{"formula": "YZrTaN4", "sg": "Pnma, No. 62", "xc": "GGA-PBEsol", "volume per atom [Å^3/atom]": 14.3}
{"formula": "half-Heusler LiMgSb", "xc": "r2SCAN+rVV10", "volume per atom [Å^3/atom]": 24.1}
{"formula": "Hf2As3Se", "sg": "P4mm, No. 99", "xc": "r2SCAN+rVV10", "modulus of rigidity (G) [GPa]": 68, "modulus of elasticity [GPa]": 173}
{"formula": "CsCl-type LiAu", "sg": "Pm-3m", "case": "no spin", "xc": "r2SCAN+rVV10", "theoretical energy gap [eV]": 0.00}
{"formula": "KBa2V4Si2N11(1 1 1) slab", "sg": "P4bm, No. 100", "xc": "r2SCAN meta-GGA", "remark": "may be polar", "γ_surf [J m-2]": 1.37}
{"formula": "LaN", "sg": "R3m", "xc": "optB86b-vdW", "total magnetic moment per atom [Bohr magnetons per atom]": 0.00}
{"formula": "Mg2Zr3N5", "sg": "C2/m, No. 12", "xc": "r2SCAN+rVV10", "optical transmission window width above the lowest-energy plasmon [eV]": 1.04, "spectral bandwidth of optical hyperbolicity [eV]": 0.33, "CIELAB chroma": 14, "lightness L*": 48, "a* (redness/greenness)": 1, "b* (yellowness/blueness)": -14}
{"formula": "Li3Pd", "sg": "Fm-3m", "case": "(110) surface", "xc": "r2SCAN meta-GGA", "γ_surf [J m-2]": 0.70}